Simulation summary

BiSn2Te4 [Fdd2]
functional: r²SCAN+rVV10
average QTAIM atomic volume of Bi: 26.8 Å³
average QTAIM atomic volume of Sn: 24.5 Å³
average QTAIM atomic volume of Te: 41.3 Å³

Pd8AgGa2 [C2/m]
functional: r²SCAN
average QTAIM atomic volume of Pd: 15.9 Å³
average QTAIM atomic volume of Ag: 15.5 Å³
average QTAIM atomic volume of Ga: 11.2 Å³

BiCa₂SbZn [Cmc2₁, No. 36]
functional: r²SCAN+rVV10
average QTAIM atomic volume of Ca: 15.3 Å³
average QTAIM atomic volume of Zn: 18.9 Å³
average QTAIM atomic volume of Bi: 49.5 Å³
average QTAIM atomic volume of Sb: 42.4 Å³

Ag3Cr3TiS8 [Cm]
functional: r²SCAN
average QTAIM atomic volume of Ag: 21.8 Å³
average QTAIM atomic volume of Cr: 9.5 Å³
average QTAIM atomic volume of Ti: 8.8 Å³
average QTAIM atomic volume of S: 23.0 Å³

HfCrAl4 [Pmma]
functional: r²SCAN
average QTAIM atomic volume of Hf: 17.5 Å³
average QTAIM atomic volume of Cr: 25.6 Å³
average QTAIM atomic volume of Al: 14.1 Å³

Ga₂MnSc [Cmcm, No. 63]
functional: r²SCAN
average QTAIM atomic volume of Sc: 11.9 Å³
average QTAIM atomic volume of Mn: 15.6 Å³
average QTAIM atomic volume of Ga: 20.1 Å³

Sr6InAl [I4/mmm]
functional: r²SCAN
average QTAIM atomic volume of Sr: 39.3 Å³
average QTAIM atomic volume of In: 59.1 Å³
average QTAIM atomic volume of Al: 57.0 Å³

RbS₂Yb [R3̄m, No. 166]
functional: r²SCAN+rVV10
average QTAIM atomic volume of Rb: 26.9 Å³
average QTAIM atomic volume of Yb: 14.6 Å³
average QTAIM atomic volume of S: 31.8 Å³

KNaO₃Ti [C2/c, No. 15]
functional: r²SCAN
average QTAIM atomic volume of K: 19.3 Å³
average QTAIM atomic volume of Na: 8.1 Å³
average QTAIM atomic volume of Ti: 7.6 Å³
average QTAIM atomic volume of O: 16.8 Å³

AgCa₄Pd [P4/mcc, No. 124]
functional: r²SCAN
average QTAIM atomic volume of Ca: 20.2 Å³
average QTAIM atomic volume of Pd: 46.6 Å³
average QTAIM atomic volume of Ag: 47.5 Å³

La5Cu6O4S7 [Imma]
functional: r²SCAN
average QTAIM atomic volume of La: 19.3 Å³
average QTAIM atomic volume of Cu: 12.2 Å³
average QTAIM atomic volume of O: 13.1 Å³
average QTAIM atomic volume of S: 23.7 Å³

CuMnNbS4 [Imma]
functional: r²SCAN
average QTAIM atomic volume of Cu: 13.6 Å³
average QTAIM atomic volume of Mn: 10.5 Å³
average QTAIM atomic volume of Nb: 12.3 Å³
average QTAIM atomic volume of S: 23.2 Å³

CuK₂NbS₄ [Fddd, No. 70]
functional: r²SCAN+rVV10
average QTAIM atomic volume of K: 22.0 Å³
average QTAIM atomic volume of Cu: 13.8 Å³
average QTAIM atomic volume of Nb: 13.9 Å³
average QTAIM atomic volume of S: 33.2 Å³

BaRu2Ge2B [P4/mmm]
functional: r²SCAN
average QTAIM atomic volume of Ba: 25.4 Å³
average QTAIM atomic volume of Ru: 17.3 Å³
average QTAIM atomic volume of Ge: 20.8 Å³
average QTAIM atomic volume of B: 9.4 Å³

Rb2Zn2Te3 [C2/m]
functional: r²SCAN+rVV10
average QTAIM atomic volume of Rb: 30.1 Å³
average QTAIM atomic volume of Zn: 17.4 Å³
average QTAIM atomic volume of Te: 48.7 Å³

B₆Ti₂V₃ [Cmmm, No. 65]
functional: r²SCAN
average QTAIM atomic volume of Ti: 8.8 Å³
average QTAIM atomic volume of V: 9.3 Å³
average QTAIM atomic volume of B: 9.2 Å³